Simulation summary

CoAlO3(0001) surface in R-3, film 4.3 angstroms in thickness / TPSS (remark: doubtful: it includes the strain energy of another functional's geometry) / surface energy per unit area 1.82 J m-2
CuPt-ordered InAlP2(11-20) surface, film 6.1 angstroms in thickness / PBEsol (remark: doubtful: it includes the strain energy of another functional's geometry) / surface energy per unit area 0.84 J m-2
ScMnNi2P2(010) surface in Pmc21, film 20.6 angstroms in thickness / r²SCAN (remark: doubtful: it includes the strain energy of another functional's geometry) / surface energy per unit area 1.86 J m-2
beta-NiAl(110) surface, film 12.0 angstroms in thickness / EAM (force field) / surface energy per unit area 1.89 J m-2
MnAs in Pnma, (001) surface, 6.0 Å film / PBEsol / surface energy per unit area 1.60 J m-2
tetragonal zircon BiVO4(110) surface, film 5.2 angstroms in thickness / PBE+U / surface energy per unit area 0.44 J m-2
NbReSi4(100) surface in C2/m, film 4.0 angstroms in thickness / PET-OMat-S (machine-learned potential) / surface energy per unit area 2.00 J m-2
CoSbS(001) surface in P213, film 11.7 angstroms in thickness / PET-OMat-S (machine-learned potential) / surface energy per unit area 0.78 J m-2
CsCl-type FeAl(110) surface, film 8.0 angstroms in thickness / MEAM (force field) / surface energy per unit area 1.67 J m-2
Co2GeSi(100) surface in P21, film 9.1 angstroms in thickness / PBEsol (remark: doubtful: it includes the strain energy of another functional's geometry) / surface energy per unit area 1.87 J m-2
Co2ZnGe in Fm-3m, (110) surface, 8.0 Å film / LDA (VWN) (remark: doubtful: it includes the strain energy of another functional's geometry) / surface energy per unit area 1.83 J m-2
MnP-type NiSi(001) surface, film 5.5 angstroms in thickness / PBEsol / surface energy per unit area 2.06 J m-2
MgZnO2(010) surface in C2/m, film 4.5 angstroms in thickness / r²SCAN / surface energy per unit area 2.20 J m-2
Co2PdNi2 in I4mm, (110) surface, 7.1 Å film / LDA / surface energy per unit area 2.58 J m-2
hcp Cu(0001) surface, film 6.2 angstroms in thickness / PBE (remark: doubtful: it includes the strain energy of another functional's geometry) / surface energy per unit area 1.34 J m-2 [experiment: Cu (Fm-3m): mean surface energy 1.67 J/m²]
Pd5Cu2(100) surface in C2/m, film 10.9 angstroms in thickness / WC (remark: doubtful: it includes the strain energy of another functional's geometry) / surface energy per unit area 1.84 J m-2